Calculated properties

Within DFT-HSE06, Zn3MgGe2O8 (R-3m, rhombohedral) is found to have an electron band mass of 0.28 m0.
Within DFT-HSE06, SnHgCu2Se3S (Cm, monoclinic) is found to have an electron band mass of 0.07 m0.
Ga2Cs2As2O (C2/m, monoclinic) was studied in DFT-r2SCAN, where its electron band mass equals 0.30 m0.
Ag2CdSnTeS2Se (Cm) was studied in TASK, where its electron band mass equals 0.15 m0.
Sr2GaSiN (P21/m) was studied in DFT-r2SCAN (remark: doubtful: the gap is so narrow that the bands may be inverted), where its electron band mass equals 0.56 m0.
BaGe7As3P9 (P1, triclinic) was studied in DFT-PBEsol (remark: doubtful), where its electron band mass equals 0.53 m0.
PbScIO6 (P312, trigonal) was studied in DFT-r2SCAN, where its electron band mass equals 0.75 m0.
Within LDA+U, CoLa2Ba2Te2O12 (R-3, rhombohedral) is found to have an electron band mass of 0.69 m0.
SnSrTeO6 (P312, trigonal) was studied in DFT-r2SCAN, where its electron band mass equals 0.43 m0.
Cd4Si3GeP4As4 (P1) was studied in DFT-r2SCAN, where its electron band mass equals 0.13 m0.
Zn3CdS3Te (Cm, monoclinic) was studied in DFT-r2SCAN, where its electron band mass equals 0.17 m0.
CaSn2Se3 (calcium tin selenide) (C2/m, monoclinic) was studied in r²SCAN+rVV10 (remark: doubtful), where its electron band mass equals 0.18 m0.